Task: estimate the RPBE-D3//r²SCAN+rVV10 result for AlMe2Cl adsorbed on bare 4H-SiC(11-20) (intact molecule, surface coverage 0.93 nm^-2) (remark: the same calculation in r2SCAN+rVV10 missed its lab check; counts from the monomer, though the vapour can be largely dimers).
Answer: ΔE<sub>ads</sub> (negative means binding) -3.02 eV

Q: What does HSE06-D3//r²SCAN+rVV10 give for AlMe2Cl adsorbed on bare tetragonal SrTiO3(001), SrO-ended (intact molecule, surface coverage 0.83 nm^-2) (remark: not checked against measurements; the real surface's reconstruction is left out; counts from the monomer, though the vapour can be largely dimers)?
A: The ΔE<sub>ads</sub> (negative means binding) is -3.92 eV.

Q: What does HSE06-D3//r²SCAN+rVV10 give for NF<sub>2</sub>-adsorbed hydroxylated α-Al<sub>2</sub>O<sub>3</sub> (0001) surface, 15.3 bridging OH groups/nm² (intact molecule, surface coverage 0.73 nm^-2) (remark: not checked against measurements)?
A: The ΔE<sub>ads</sub> (negative means binding) is -0.18 eV.

Q: What does RPBE-D3//r²SCAN+rVV10 give for SiPh(OMe)3 adsorbed on hydroxylated anatase TiO2(001), with 4.7 terminal OH per nm² (intact molecule, surface coverage 0.39 nm^-2) (remark: not checked against measurements; the real surface's reconstruction is left out)?
A: The ΔE<sub>ads</sub> (negative means binding) is -0.96 eV.

Q: What does RPBE//rev-vdW-DF2 give for tmeda adsorbed on Co/Si-terminated CoSi(100) (tmeda: tetramethylethylenediamine) (remark: the same calculation in rev-vdW-DF2 missed its lab check)?
A: The binding energy to the surface (negative if bound) is -0.14 eV and the formation energy taking CH<sub>4</sub>(g), NH<sub>3</sub>(g) and H<sub>2</sub>(g) as reference states is 7.02 eV.

Q: What does ωB97M-V//r²SCAN+rVV10 give for HfCl4 adsorbed on hydroxylated β-Ga2O3(010), with 5.8 terminal OH and 5.8 bridging OH per nm² (coverage 0.73 per nm², intact) (remark: not checked against measurements)?
A: The ΔE<sub>ads</sub> (negative means binding) is -2.63 eV.

Task: estimate the rev-vdW-DF2 result for Al(CH3)2I adsorbed on Mo(321) (remark: this method missed its lab check; some starts fell apart, so it may be short-lived).
Answer: binding energy to the surface (negative if bound) -3.13 eV and E<sub>form</sub> using solid Al and CH<sub>4</sub>, HI and H<sub>2</sub> gases as references -2.86 eV

Q: What does optB88-vdW//rev-vdW-DF2 give for IrI₃* on Al/Ir-terminated IrAl(110) (remark: the same calculation in rev-vdW-DF2 missed its lab check; some starts fell apart, so it may be short-lived)?
A: The binding energy to the surface (negative if bound) is -5.69 eV and the formation energy (reference species: Ir(s), HI(g), H<sub>2</sub>(g)) is -3.96 eV.

Task: estimate the RPBE//rev-vdW-DF2 result for Si<sub>2</sub>Cl<sub>6</sub> on Si-terminated C54-TiSi<sub>2</sub>(111) (remark: the same calculation in rev-vdW-DF2 missed its lab check).
Answer: binding energy to the surface (negative if bound) 0.38 eV and formation energy taking HCl(g), SiH<sub>4</sub>(g) and H<sub>2</sub>(g) as reference states -3.63 eV

Q: What does rev-vdW-DF2 give for SiMe3F adsorbed on Ru(0001), with a full layer of H in fcc hollows (intact molecule, surface coverage 0.99 nm^-2) (remark: not checked against measurements)?
A: The ΔE<sub>ads</sub> (negative means binding) is -0.32 eV.

Task: estimate the rev-vdW-DF2 result for SiMe2(NMe2)2 adsorbed on Co(0001), with a full layer of H in fcc hollows (intact molecule, surface coverage 1.19 nm^-2) (remark: not checked against measurements; at best metastable, as a reacted form is lower in r2SCAN+rVV10).
Answer: ΔE<sub>ads</sub> (negative means binding) -0.59 eV

Q: What does r²SCAN+rVV10 give for Te(iPr)2 adsorbed on bare Cu(111) (intact molecule, surface coverage 0.67 nm^-2) (remark: this method missed its lab check)?
A: The ΔE<sub>ads</sub> (negative means binding) is -1.76 eV.

Q: What does ωB97M-V//r²SCAN+rVV10 give for aniline adsorbed on fluorinated monoclinic HfO2(001), with 7.6 bridging F per nm² (coverage 0.95 per nm², intact) (remark: not checked against measurements; one of several forms of this termination; the surface is metastable, as it has a lower form)?
A: The ΔE<sub>ads</sub> (negative means binding) is -1.72 eV.

Task: estimate the ωB97M-V//r²SCAN+rVV10 result for InMe3 adsorbed on hydroxylated bixbyite Y2O3(111), with 3.1 bridging OH per nm² (coverage 0.52 per nm², intact) (remark: not checked against measurements).
Answer: ΔE<sub>ads</sub> (negative means binding) -1.96 eV

Q: What does RPBE-D3//r²SCAN+rVV10 give for SiMe3Cl adsorbed on β-Si3N4(0001) with 6.0 F and 6.0 NH per nm² (intact molecule, surface coverage 0.67 nm^-2) (remark: not checked against measurements)?
A: The ΔE<sub>ads</sub> (negative means binding) is -0.42 eV.

Q: What does HSE06-D3//r²SCAN+rVV10 give for MeOH adsorbed on α-quartz SiO2(0001) with 9.7 geminal silanols per nm² (coverage 0.70 per nm², intact) (remark: the same calculation in r2SCAN+rVV10 missed its lab check)?
A: The ΔE<sub>ads</sub> (negative means binding) is -0.63 eV.

Q: What does RPBE-D3//r²SCAN+rVV10 give for Cl<sub>2</sub> adsorption on OH- and H-covered Si(100)-2×1, one OH and one H per dimer, all OH on the same side of the row (intact molecule, surface coverage 0.85 nm^-2) (remark: not checked against measurements; at best metastable, as a reacted form is lower in r2SCAN+rVV10)?
A: The ΔE<sub>ads</sub> (negative means binding) is -0.33 eV.

Q: What does optB88-vdW//rev-vdW-DF2 give for SiCl<sub>3</sub>I surface species on a NbSi<sub>2</sub>(10-12) slab with silicon termination (remark: the same calculation in rev-vdW-DF2 missed its lab check)?
A: The binding energy to the surface (negative if bound) is -0.62 eV and the E<sub>f</sub> (vs. HCl(g), SiH<sub>4</sub>(g), HI(g), H<sub>2</sub>(g)) is -3.72 eV.

Q: What does vdW-DF2 give for Rh(111) with adsorbed CF and no other surface species or termination layer (intact molecule, surface coverage 1.01 nm^-2) (remark: the same calculation in r2SCAN+rVV10 missed its lab check)?
A: The ΔE<sub>ads</sub> (negative means binding) is -4.44 eV.

Q: What does HSE06-D3//r²SCAN+rVV10 give for Si(OEt)4 adsorbed on bare Ge(100), with buckled dimers (p(2×2)) (intact molecule, surface coverage 0.78 nm^-2) (remark: the same calculation in r2SCAN+rVV10 missed its lab check)?
A: The ΔE<sub>ads</sub> (negative means binding) is -1.45 eV.

Task: estimate the r²SCAN+rVV10 result for SiMe3(OMe) adsorbed on bare NiSi(010), in the setting Pnma, whose b is the shortest axis (intact molecule, surface coverage 0.89 nm^-2) (remark: not checked against measurements; the thin slab distorts; the surface is metastable, as it has a lower form).
Answer: ΔE<sub>ads</sub> (negative means binding) -1.08 eV

Task: estimate the r²SCAN+rVV10 result for SiH2I2 adsorbed on TiN(111), with a full layer of O in the places of the next N, and H on one O in three (coverage 1.08 per nm², intact) (remark: not checked against measurements; an idealized termination).
Answer: ΔE<sub>ads</sub> (negative means binding) -0.60 eV

Task: estimate the r²SCAN+rVV10//rev-vdW-DF2 result for N<sub>2</sub>H<sub>4</sub> on Ir(111) with 1.2 preadsorbed MeCp ligands per nm² (lateral cell area: 1.61 nm²) (remark: the same calculation in rev-vdW-DF2 missed its lab check on clean surfaces).
Answer: binding energy to the surface (negative if bound) -1.63 eV

Task: estimate the rev-vdW-DF2//r²SCAN+rVV10 result for the O<sub>3</sub> adsorbate on an a-Si<sub>2</sub>N<sub>2</sub>O slab (areal densities in nm⁻²: NH<sub>2</sub> = 1.7, OH = 3.4, NH = 3.4) (intact molecule, surface coverage 0.85 nm^-2) (remark: not checked against measurements; the gap nearly closes, so it's sensitive to the cell and method; one small patch, and a learned potential made the glass; the surface is metastable, as it has a lower form; at best metastable, as a reacted form is lower in r2SCAN+rVV10).
Answer: ΔE<sub>ads</sub> (negative means binding) -0.49 eV

Task: estimate the rev-vdW-DF2 result for AlMe2Cl adsorbed on W(110), with half a layer of O in threefold hollows (2×1) (intact molecule, surface coverage 0.88 nm^-2) (remark: not checked against measurements; counts from the monomer, though the vapour can be largely dimers; at best metastable, as a reacted form is lower in r2SCAN+rVV10).
Answer: ΔE<sub>ads</sub> (negative means binding) -1.66 eV

Task: estimate the rev-vdW-DF2//r²SCAN+rVV10 result for clean amorphous InGaZnO<sub>4</sub> with adsorbed SiH<sub>3</sub>(NiPr<sub>2</sub>) (intact molecule, surface coverage 0.86 nm^-2) (remark: not checked against measurements; partly dissociated, with a bond stretched by over 18%; one small patch, and a learned potential made the glass; at best metastable, as a reacted form is lower in r2SCAN+rVV10; a bond of the surface opens).
Answer: ΔE<sub>ads</sub> (negative means binding) -1.39 eV

Q: What does ωB97M-V//r²SCAN+rVV10 give for RuCp2 adsorbed on bare Si0.5Ge0.5(100), with buckled dimers (p(2×2)) (coverage 0.82 per nm², intact) (remark: the same calculation in r2SCAN+rVV10 missed its lab check; partly dissociated, with a bond stretched by over 18%; one random arrangement of the alloy)?
A: The ΔE<sub>ads</sub> (negative means binding) is -1.74 eV.

Task: estimate the RPA+rSE@PBEsol//r²SCAN+rVV10 result for AlMe2Cl adsorbed on bare monoclinic ZrO2(-111) (coverage 0.75 per nm², intact) (remark: not checked against measurements; counts from the monomer, though the vapour can be largely dimers).
Answer: ΔE<sub>ads</sub> (negative means binding) -2.73 eV

Task: estimate the r²SCAN+rVV10//rev-vdW-DF2 result for NiI<sub>2</sub> surface species on a NiSi<sub>2</sub>(111) slab with silicon termination (remark: the same calculation in rev-vdW-DF2 missed its lab check).
Answer: binding energy to the surface (negative if bound) -3.30 eV and formation energy (reference species: Ni(s), HI(g), H<sub>2</sub>(g)) -2.72 eV

Q: What does RPBE-D3//r²SCAN+rVV10 give for MoF<sub>6</sub> adsorbed on an isolated graphene sheet (intact molecule, surface coverage 0.77 nm^-2) (remark: not checked against measurements)?
A: The ΔE<sub>ads</sub> (negative means binding) is -0.58 eV.

Q: What does r²SCAN+rVV10 give for atomic Cl adsorbed on bare Cu2O(111) (coverage 0.81 per nm²) (remark: not checked against measurements; a self-trapped state could be lower; the gap nearly closes, so it's sensitive to the cell and method; distant slab atoms move, so it may depend on the cell's size; the surface is metastable, as it has a lower form)?
A: The ΔE<sub>ads</sub> (negative means binding) is -3.51 eV and the adsorption energy E<sub>ads</sub>, with ½ E(Cl<sub>2</sub>) as the adsorbate reference is -2.20 eV.

Task: estimate the optB88-vdW//rev-vdW-DF2 result for NO surface species on a Mo<sub>3</sub>Si(110) slab with silicon termination (remark: the same calculation in rev-vdW-DF2 missed its lab check).
Answer: binding energy to the surface (negative if bound) -2.32 eV and formation energy taking NH<sub>3</sub>(g), H<sub>2</sub>O(g) and H<sub>2</sub>(g) as reference states 1.78 eV